Computed values

a collision-limit estimate on CCSD(T)//PBE0-D3(BJ) predicts that the gas-phase reaction SbH2Me → SbH2 + Me (remark: not checked against measurements) has a log10(k∞,max/s⁻¹) at 200 °C of -8.5, a log10(k∞,max/s⁻¹) at 300 °C of -3.9 and a log10(k∞,max/s⁻¹) at 400 °C of -0.8.